r²SCAN run on ordered Na0.25Li0.75S in C222 finished: directionally averaged hole effective mass (harmonic mean) = 0.847 m_e, highest Γ-point phonon frequency of the simulation cell = 514.8 cm⁻¹
r²SCAN run on Cs2TlH3F6 in C2/m (remark: doubtful) finished: directionally averaged hole effective mass (harmonic mean) = 4.185 m_e
HLE17 run on BeAg2SiSe4 in I-4 (remark: doubtful) finished: directionally averaged hole effective mass (harmonic mean) = 1.090 m_e
rVV10 run on LaH2Cl in R-3m, two-dimensional (2D) nanosheet, 3-layer finished: directionally averaged hole effective mass (harmonic mean) = 0.377 m_e
optPBE-vdW run on CsRbIn2Br4 in C2 finished: directionally averaged hole effective mass (harmonic mean) = 0.693 m_e
HLE17 run on Ba3CaTe2Se2 in Cmmm finished: directionally averaged hole effective mass (harmonic mean) = 0.553 m_e
LAK run on SrO3 in Aea2 finished: directionally averaged hole effective mass (harmonic mean) = 2.083 m_e
SCAN+rVV10 run on γ-InSe in R3m, sheet, 1 layer finished: directionally averaged hole effective mass (harmonic mean) = 3.689 m_e